## GaAsP (12.5% P)/AlGaAs (18.75% Al) heterojunction, (001) orientation, at the in-plane lattice constant of GaAs
HSE06 + spin-orbit coupling results
electron barrier from the first layer into the second layer: 0.0571 eV
hole barrier from the first layer into the second layer: 0.0760 eV
calculated band gap Eg of the first layer: 1.40 eV
calculated band gap Eg of the second layer: 1.53 eV